First-principles data

According to HSE06, Ce_{Hf} in ordered Hf0.5Zr0.5O2 (space group Cmmm) (with the pure elements as reservoirs) (remark: a hybrid suits this metal reservoir poorly; not checked against measurements) has a defect formation energy with EF halfway between the VBM and CBM of 0.42 eV, a most stable charge state with the Fermi level at midgap of 0.00 e, a formation energy at the VBM for charge state 0 of 0.42 eV and a formation energy at the VBM for charge state -1 of 3.77 eV.